## a single Mo adatom at a B step (with a triangular microfacet) of Pd(111)
DFT-PBEsol results
remark: the adatom is metastable, as it's lower once it enters or rearranges the surface; the program warned about an electronic state; functionals disagree on its spin
nearest-neighbor Pd distance at the step foot: 2.41 Å
q_B at the foot of the step: 0.90 e
magnitude of the Hirshfeld-partitioned spin moment at the step foot: 0.00 μ_B